| Crystal | Symmetry | Case | Functional | Work function [eV] |
|---|---|---|---|---|
| rhombohedral BiSb3Te3 | R-3m, rhombohedral | (0001)-oriented surface, Te-terminated, with Bi beneath | r2SCAN+rVV10 | 4.53 |
| orthorhombic intermetallic Mn2CoSn | Imm2, orthorhombic | (112)-oriented surface, Mn2CoSn-terminated, with Mn2CoSn beneath | DFT (r2SCAN) | 4.41 |
| hexagonal gadolinium boride GdB2 | P6/mmm, hexagonal | (10-10)-oriented surface, terminated by half a plane of Gd, with B beneath | DFT (r2SCAN) | 2.73 |
| L10 IrTi | - | (101)-oriented surface, IrTi-terminated, with IrTi beneath | DFT (r2SCAN) | 4.35 |
| orthorhombic intermetallic ErZn2 | Imma, orthorhombic | (101)-oriented surface, terminated by 2 Zn, with Er beneath | DFT (r2SCAN) | 4.55 |
| orthorhombic thulium rhodium germanide TmRhGe | Pnma, orthorhombic | (100)-oriented surface, Rh-terminated, with Ge beneath | DFT (r2SCAN) | 4.85 |
| tetragonal hafnium telluride HfTe4 | P4/mcc, tetragonal | (100)-oriented surface, Te-terminated, with Te and Hf beneath | r2SCAN+rVV10 | 5.04 |
| orthorhombic hafnium telluride HfTe5 | Cmcm, orthorhombic | (041)-oriented surface, terminated by Te (out of 3 Te), with Te, Hf, Te, 3 Te, 2 Te (out of 3 Te) and Te beneath | r2SCAN+rVV10 | 4.75 |
| hexagonal intermetallic LaPt3Al2 | P6/mmm, hexagonal | (11-21)-oriented surface, LaPt2Al2-terminated, with Pt beneath | DFT (r2SCAN) | 3.84 |
| orthorhombic intermetallic Sc6Ni5 | Immm, orthorhombic | (100)-oriented surface, Sc6Ni5-terminated, with Sc6Ni5 beneath | DFT (r2SCAN) | 3.55 |
| hexagonal intermetallic HoAgPb | P63mc, hexagonal | (10-10)-oriented surface, terminated by half a plane of Ho, with AgPb beneath | DFT (r2SCAN) | 2.81 |
| A15 AuTa3 | - | (110)-oriented surface, terminated by half a plane of Au, with Ta beneath | DFT (r2SCAN) | 4.44 |
| HoNiB4 | I4/mmm | (110) surface, ending in half a plane of B over Ni | DFT (r2SCAN) | 4.86 |
| L12 Ag3Mg | - | (100)-oriented surface, MgAg-terminated, with 2 Ag beneath | DFT (r2SCAN) | 3.82 |
| Sc2Rh5ZnB2 | P4/mbm | (100) surface, ending in Sc over Rh | DFT (r2SCAN) | 4.21 |
| orthorhombic intermetallic Y2PdCuAl4 | Amm2, orthorhombic | (102)-oriented surface, terminated by half a plane of Y, with Al and PdAl beneath | DFT (r2SCAN) | 3.89 |